First-principles data

N_S defect in a free-standing 2H-WS2 monolayer / HSE / stable defect charge q (E_F = midgap) -1 e / highest stable charge state 0.00 e / stable charge state, min. -1 e
Ni on N's site in free-standing monolayer h-BN / r2SCAN+rVV10 / stable defect charge q (E_F = midgap) 0.00 e
selenium interstitial embedded in the layer of an unsupported 1T-PtSe2 monolayer / dielectric-dependent range-separated hybrid r2SCAN (remark: a further charge may be stable) / stable defect charge q (E_F = midgap) 0.00 e / highest stable charge state 1 e / stable charge state, min. -1 e
vacancy of S beside a vacancy of S across the layer in free-standing monolayer 2H-MoS2 / HSE / stable defect charge q (E_F = midgap) 0.00 e / highest stable charge state 0.00 e / stable charge state, min. -1 e
WSe2 (2H, freestanding monolayer, 2% biaxial tension) with Cl in place of one Se atom / rev-vdW-DF2 / stable defect charge q (E_F = midgap) 1 e
Hf-substitutional Nb in freestanding ML 1T-HfSe2 / r2SCAN+rVV10 / stable defect charge q (E_F = midgap) 0.00 e
one O adatom on the Se-terminated face of free-standing Janus MoSSe monolayer (2H phase) / r2SCAN+rVV10 / stable defect charge q (E_F = midgap) 0.00 e
Sn-substitutional Ag in freestanding ML 1T-SnS2 / HSE / stable defect charge q (E_F = midgap) 0.00 e / highest stable charge state 1 e / stable charge state, min. -1 e
Sn-substitutional Cd in freestanding ML 1T-SnSe2 / HSE (remark: a charge is only barely stable) / stable defect charge q (E_F = midgap) 0.00 e / highest stable charge state 2 e / stable charge state, min. -2 e
Fe_i (intralayer) in free-standing monolayer 2H-MoTe2 / dielectric-dependent range-separated hybrid r2SCAN / stable defect charge q (E_F = midgap) 0.00 e / highest stable charge state 1 e / stable charge state, min. -1 e
Br on P's site in free-standing monolayer phosphorene / rev-vdW-DF2 / stable defect charge q (E_F = midgap) 0.00 e
Bi_Se defect in a free-standing 2H-MoSe2 monolayer / HSE (remark: a charge is only barely stable) / stable defect charge q (E_F = midgap) -1 e / highest stable charge state 1 e / stable charge state, min. -1 e